Y2Rh6Al3B (P-6m2) by r2SCAN meta-GGA → volume 15.9 Å³ per atom
MgInSnSb (P4mm) by r2SCAN meta-GGA → volume 25.9 Å³ per atom